Calculated properties

Crystal, Symmetry, Case, experimental value, Theory, Remark, Surface energy per unit area [J m-2]
ordered In0.5Ga0.5Sb, "I-42d, no. 122", (116) surface plane, -, r2SCAN+rVV10, -, 0.68
HgGaAlSiAs4, "P222, no. 16", (010) surface plane, -, r2SCAN meta-GGA, -, 0.66
GdTiO3, "Pnma, no. 62", (301) surface plane, -, r2SCAN meta-GGA, -, 1.47
BeHfO3, "R-3c, no. 167", (10-14) surface plane, -, r2SCAN meta-GGA, -, 1.34
TlSb2O6, "P42/mnm, no. 136", (111) surface plane, -, r2SCAN meta-GGA, -, 0.50
TlCu3In6SiTe13, "P1, no. 1", (010) surface plane, -, r2SCAN+rVV10, -, 0.43
Y4C3, I-43d, (332) surface, -, r2SCAN meta-GGA, may be polar, 1.53
KGaSe2, "I-4m2, no. 119", (110) surface plane, -, r2SCAN+rVV10, may be polar, 0.95
Y4ZrRuRhN, "C2, no. 5", (111) surface plane, -, DFT (PBEsol), -, 1.42
LiBeSb, "P63mc, no. 186", (10-10) surface plane, -, r2SCAN+rVV10, -, 0.94
HgBi2, "P-3m1, no. 164", (11-20) surface plane, -, r2SCAN+rVV10, -, 0.48
Sc2Nb2SnC3, "P63/mmc, no. 194", (0001) surface plane, -, DFT (PBEsol), -, 1.72
BaAg4Cd, "P-6m2, no. 187", (11-20) surface plane, -, r2SCAN meta-GGA, -, 0.72
Hf3V4N8, P63/mmc, (10-10) surface, -, r2SCAN meta-GGA, -, 2.32
Zr2CS2, P-3m1, (0001) surface, -, r2SCAN+rVV10, -, 0.17
β-Ta, P42/mnm, (310) surface, Ta (Im-3m): mean surface energy = 2.5 J/m² (solid at melting point), r2SCAN meta-GGA, -, 2.79
ordered HgAs1.5P0.5, "P21, no. 4", (001) surface plane, -, r2SCAN meta-GGA, -, 0.25
Ba3Sr3Ag4Te14, P63/m, (0001) surface, -, r2SCAN+rVV10, -, 0.48
InBi, "P-6m2, no. 187", (21-31) surface plane, -, DFT (PBEsol), perhaps lowered by a distortion, 0.31
Sr21La6O26, "Immm, no. 71", (211) surface plane, -, r2SCAN meta-GGA, perhaps lowered by a distortion, 0.76
LiPd2As, "Fm-3m, no. 225", (110) surface plane, -, DFT (PBEsol), -, 0.82
ordered In0.5Ga0.5S, "R3m, no. 160", (0001) surface plane, -, r2SCAN+rVV10, -, 0.13
VB4, "Pnnm, no. 58", (010) surface plane, -, r2SCAN meta-GGA, -, 2.75
Ca5Ge2N6, "C2/m, no. 12", (11-1) surface plane, -, r2SCAN meta-GGA, -, 0.84
Cd2ZnGaSi2As5S, "P1, no. 1", (100) surface plane, -, r2SCAN meta-GGA, -, 0.55
ordered CuGa0.5Al0.5Se2, "I-4, no. 82", (100) surface plane, -, r2SCAN meta-GGA, -, 0.80
Nb5Ni2B5, "Cmcm, no. 63", "(021) surface plane, spin-unpolarized", -, r2SCAN meta-GGA, -, 3.22
Zr2RhIrGeTe, "Pmm2, no. 25", (010) surface plane, -, r2SCAN meta-GGA, may be polar, 1.68
gamma-Si3N4, "Fd-3m, no. 227", (100) surface plane, Si3N4 (phase not stated): mean surface energy = 1.8 J/m² (clean powder), r2SCAN+rVV10, -, 2.99
antifluorite Rh2As, -, (110) surface plane, -, r2SCAN meta-GGA, -, 1.64
RbNi2P2, "C2/m, no. 12", "(001) surface plane, spin-unpolarized", -, r2SCAN meta-GGA, -, 0.40
NaYB8, Cmmm, (201) surface, -, r2SCAN meta-GGA, -, 1.74